First-principles data

formula & case & theory & remark & result \\
\hline
single-silanol-terminated (101) surface of α-cristobalite SiO$_2$ with a hydroxyl density of 4.9 nm⁻² & etch step (*O)SiF3 + HF(g) + H2O(g) → *OH + H2O(g) + SiF4(g) (HF breaking the last Si-O back bond, with H2O as the proton's relay), simulation box with 1.63 nm² in-plane area & RPBE//r²SCAN+rVV10 & r2SCAN+rVV10 missed its lab check on barriers; a barrierless path may exist; a higher saddle may lie on the way; the saddle covers only a later part of the step; the saddle covers only part of the step & activation energy from the adsorbed state 0.84 eV; transition-state energy relative to the separated reactants 0.10 eV; ΔE‡_rev (adsorbed products → TS) 0.69 eV; overall activation energy (maximum energy rise from any state to any later state, desorption included) 0.84 eV \\
Cl-terminated Ge(001)-(2×1) except at the reaction site & reaction GeCl4(g) → GeCl3* + Cl* (dissociative adsorption) at the two atoms of one dimer (bare Ge and bare Ge), slab model with a 2.56 nm² lateral cell & HSE06-D3(BJ)//r²SCAN+rVV10 with a ωB97M-V cluster correction & r2SCAN+rVV10 missed its lab check on barriers & activation energy from the adsorbed state 0.80 eV; transition-state energy relative to the separated reactants 0.00 eV; reverse activation energy 1.93 eV; overall activation energy, largest rise from any state to a later one 0.80 eV \\